{"formula": "ZnPd4Sc5(110) surface", "sg": "P4/mmm, no. 123", "case": "9.2-Å-thick slab", "xc": "DFT-HSE06", "remark": "doubtful", "near-Fermi-level density of states (DOS, window half-width ≈ 0.2 eV) [states/eV per atom]": 0.457}
{"formula": "CoAlCl6", "case": "sheet", "xc": "SCAN+rVV10", "computed largest energy gap near the Fermi level [eV]": 2.348, "computed energy separation between the highest filled and lowest empty states [eV]": 2.348}
{"formula": "Ni4Pd2FeMn", "sg": "Pmm2, no. 25", "case": "Ag_{Pd} (next to 2 Fe, 2 Mn, 6 Ni and 2 Pd), sublattice concentration 1/8", "xc": "DFT-r2SCAN", "near-Fermi-level density of states (DOS, window half-width ≈ 0.4 eV) [states/eV per atom]": 0.544, "spin polarization near E_F [%]": -49.42, "total magnetic moment per cell [μ_B]": 41.82, "maximum local spin moment [μ_B]": 3.798}
{"formula": "Pb5Mg2S7", "sg": "C2/m, no. 12", "case": "S_{i}^{0}, 42-atom supercell, referenced to the pure elements", "xc": "DFT (LDA)", "remark": "doubtful: it includes the strain energy of another functional's geometry", "defect formation energy [eV]": 0.91}
{"formula": "CuMgCa(10-10) surface", "sg": "P-62m, no. 189", "case": "6.5-Å-thick slab", "xc": "DFT-HSE06", "near-Fermi-level density of states (DOS, window half-width ≈ 0.2 eV) [states/eV per atom]": 0.482}
{"formula": "Hf2PSe2", "sg": "R-3m, no. 166", "xc": "optB86b-vdW", "remark": "doubtful: it includes the strain energy of another functional's geometry", "formation energy per atom [eV atom⁻¹]": -1.35}
{"formula": "Sr2P(11-20) surface", "sg": "R-3m, no. 166", "case": "11.1-Å-thick slab", "xc": "vdW-DF3-opt1", "near-Fermi-level density of states (DOS, window half-width ≈ 0.2 eV) [states/eV per atom]": 0.410}
{"formula": "NbLaCa2O6", "sg": "R3, no. 146", "case": "Hf_{Nb}, sublattice concentration 1/4", "xc": "DFT-r2SCAN", "lattice parameter a [angstrom]": 5.784, "length of lattice vector c [angstrom]": 15.00, "mean distance between the dopant and its 6 nearest neighbours [angstrom]": 2.103, "relative change in volume per atom [%]": 0.685}
{"formula": "WC-type RuB", "xc": "DFT-PBEsol", "near-Fermi-level density of states (DOS, window half-width ≈ 0.4 eV) [states/eV per atom]": 0.300}
{"formula": "CuRh3Fe2", "sg": "P-3m1, no. 164", "xc": "DFT-r2SCAN", "formation energy per atom [eV atom⁻¹]": -0.17}
{"formula": "VBa2S4", "sg": "P21/m, no. 11", "xc": "DFT-r2SCAN", "net magnetization [μ_B/atom]": 0.14}
{"formula": "CsRb2Ag3P2", "sg": "R-3m", "xc": "DFT (LDA)", "electron band mass [m0]": 0.26}
{"formula": "ScAuGa", "sg": "P-6m2", "case": "neutral Au-on-Sc antisite (site 2 of 2), 36-atom cell, from the pure elements", "xc": "mBEEF", "remark": "doubtful: it includes the strain energy of another functional's geometry", "defect formation energy [eV]": 2.30}
{"formula": "ZrBa6O8", "sg": "I4/mmm, no. 139", "case": "La_{Ba}, sublattice concentration 1/12", "xc": "DFT-HSE06", "computed largest energy gap near the Fermi level [eV]": 3.941, "computed energy separation between the highest filled and lowest empty states [eV]": 0.000}
{"formula": "Ruddlesden-Popper SnBa2O4", "case": "Y_{Ba}, sublattice concentration 1/10", "xc": "r2SCAN+SOC", "remark": "doubtful: it includes the strain energy of another functional's geometry", "ΔE_sub [eV]": 0.73}
{"formula": "InClBr2", "sg": "C2", "case": "sheet, 1 layer", "xc": "r2SCAN+D3(BJ)", "cleavage energy E_cl [J m-2]": 0.17}
{"formula": "Pd5Pt2Fe2(100) surface", "sg": "C2/m, no. 12", "case": "8.2-Å-thick slab", "xc": "vdW-DF", "computed energy band gap [eV]": 0.00}
{"formula": "Sc2RuAgC", "sg": "P4/mmm", "case": "B substituting for C, 1 in 6", "xc": "DFT-PBEsol", "near-Fermi-level density of states (DOS, window half-width ≈ 0.4 eV) [states/eV per atom]": 0.555}
{"formula": "Al3Ca2(100) surface", "sg": "Fdd2, no. 43", "case": "10.1-Å-thick slab", "xc": "TASK", "electron work function [eV]": 2.76}
{"formula": "CaSe2O5", "sg": "C2/c, no. 15", "xc": "DFT-PBEsol", "remark": "without LO-TO splitting", "highest optical phonon frequency at Γ [cm^-1]": 863}
{"formula": "Mg4PtCu", "sg": "I422", "case": "(100) surface, 12.8 Å film", "xc": "optB88-vdW", "remark": "doubtful: it includes the strain energy of another functional's geometry", "E_surf [J m-2]": 1.15}
{"formula": "CoGaB2O6", "sg": "R-3", "xc": "DD-PBE0", "computed largest energy gap near the Fermi level [eV]": 4.517, "computed energy separation between the highest filled and lowest empty states [eV]": 4.517}
{"formula": "Y3Ca(11-20) surface", "sg": "P-6m2, no. 187", "case": "7.2-Å-thick slab", "xc": "DFT-r2SCAN", "near-Fermi-level density of states (DOS, window half-width ≈ 0.2 eV) [states/eV per atom]": 1.783}
{"formula": "Co3Ag2Cu2", "sg": "R3m", "xc": "SCAN+rVV10", "near-Fermi-level density of states (DOS, window half-width ≈ 0.4 eV) [states/eV per atom]": 0.606, "spin polarization near E_F [%]": -55.91, "maximum local spin moment [μ_B]": 1.996}
{"formula": "enargite-type Cu3SbS4", "xc": "r2SCAN+SOC", "near-Fermi-level density of states (DOS, window half-width ≈ 0.4 eV) [states/eV per atom]": 0.207}
{"formula": "Ba3SrAu4", "sg": "Im-3m", "case": "neutral Ba vacancy, 32-atom cell", "xc": "DFT-r2SCAN", "near-Fermi-level density of states (DOS, window half-width ≈ 0.4 eV) [states/eV per atom]": 0.693}
{"formula": "SbTeBr", "sg": "C2/m", "case": "neutral Br vacancy, 36-atom cell, from the pure elements", "xc": "r2SCAN+D3(BJ)", "defect formation energy [eV]": 2.21}
{"formula": "GeSiCSn", "sg": "Pm, no. 6", "case": "V_{C}^{0} (next to 1 Si), 32-atom supercell", "xc": "DFT-r2SCAN", "near-Fermi-level density of states (DOS, window half-width ≈ 0.4 eV) [states/eV per atom]": 0.164}
{"formula": "T′-La2CuO4", "sg": "I4/mmm", "xc": "DFT-r2SCAN", "near-Fermi-level density of states (DOS, window half-width ≈ 0.4 eV) [states/eV per atom]": 0.135}
{"formula": "Cr2LiIO6", "sg": "R3, no. 146", "xc": "DFT-PBEsol", "net magnetization [μ_B/atom]": 0.60}
{"formula": "In3Al2P4As", "sg": "C2", "case": "(100) surface, 18.2 Å film", "xc": "DFT-r2SCAN", "computed energy band gap [eV]": 0.80}
{"formula": "Si", "sg": "Ia-3", "case": "Pd substituting for Si, 1 in 64", "xc": "DFT-PBEsol", "ΔE_sub [eV]": -0.34}